First-principles data

compound, system, method, remark, ¹⁷O QCC (C_Q) [MHz]
amorphous In-Ga-Zn-O (In:Ga:Zn = 10:1:1), "O atom (bonded to 4 In; 2.94 Å from the defect) at an O vacancy holding one H (charge -1; as H on metal; the missing O was bonded to 3 In; nearest metals In at 2.1 Å, In at 2.2 Å, In at 2.4 Å, Ga at 2.9 Å and In at 3.5 Å)", LAK on r2SCAN geometries, "such values missed their lab check; a learned potential made the glass; it may ionize in a larger cell; metals trap two of the electrons, and in HSE06 such forms are almost never as stable as charge +1; includes a lasting rearrangement of the glass; the sign means little, as η is near 1", 1.72